DFT (r2SCAN) predicts that LiOs2Rh2 [R-3m] has a density of 14.21 g/cm³, a cohesive energy of 5.77 eV/atom and a states at Fermi level of 0.667 per eV per atom.
DFT (r2SCAN) predicts that orthorhombic Al1 Hg2 Li2 P3 [Imm2] has a density of 5.76 g/cm³ and a cohesive energy of 2.65 eV/atom.
optB86b-vdW predicts that Li2BiSeBr3 [R3m] has a density of 4.62 g/cm³.
DFT (r2SCAN) predicts that LiYPb [P63mc] (no spin) has a density of 7.01 g/cm³ and a states at Fermi level of 0.168 per eV per atom.